Calculated properties

Formula  Space group  Theory  Volume-normalised absorption cross-section of a small spherical particle in water over 400–700 nm [μm²/μm³]  Volume-normalised absorption cross-section of a small spherical particle in water over 700–1350 nm [μm²/μm³]
CaCo₃B₂  P6/mmm  r2SCAN  17  6.7
BiU3N4  P4/mmm  r2SCAN  13  5.9
Ca2Ni3AlAs4  P-4m2  r2SCAN  14  9.5
ScTiAl₆  P-6m2  r2SCAN  10  4.7
ScCoNiAl  F-43m  r2SCAN  18  6.0
Ti₃Ru₂Ag  P4/mmm  r2SCAN  9.2  4.2
CaMgZnAl  F-43m  r2SCAN  16  3.7
Ta2V3B6  Cmmm  r2SCAN  13  4.7
Ca₂La₂RhPt₂  C2/m  r2SCAN  21  8.2
Sc₃IrCu₂  P-3m1  r2SCAN  22  8.6
SrNiCuGa  R3m  r2SCAN  29  5.9
V₃WMo₈  Immm  r2SCAN  9.9  3.8
Ba3Ag4Bi4  Immm  r2SCAN+rVV10  12  3.7
Nb₃Al₃N  Fd-3m  r2SCAN  9.9  3.2
VMnFe₆  Pm-3  r2SCAN  11  3.2
YNb₂Ga₄  I4/mmm  r2SCAN  11  6.2
YZr₂Co₂  I4/mmm  r2SCAN  12  4.8
YZr₂N₃  P-3m1  r2SCAN  52  2.2
Ag₂Au₃Ga₂  C2/m  r2SCAN  16  2.9
ZrPt₆Cd  P4/mmm  r2SCAN  9.0  3.9
LiZrSe₂  P-3m1  r2SCAN  14  16
Sr₂Ni₃Zn₂  C2/m  r2SCAN  20  5.5
Au₂Zn₈Sn  C2/m  r2SCAN  5.5  1.2
V₃Al  P4/mmm  r2SCAN  11  3.5
Y4Rh3  R-3m  r2SCAN  22  5.7
SrCaLa₂Rh  P4/mmm  r2SCAN  28  7.4
ScMg₂Zr  P4/mmm  r2SCAN  18  4.8
Ti₂Pd₉Al  P4/mmm  r2SCAN  8.9  2.1
ScAg2Zn  F-43m  r2SCAN  29  5.3
NbWSi  Pnma  r2SCAN  12  5.0
YCoCuSi₂  I-4m2  r2SCAN  16  6.7
MoPd₄Pt₄  I4/mmm  r2SCAN  8.1  2.4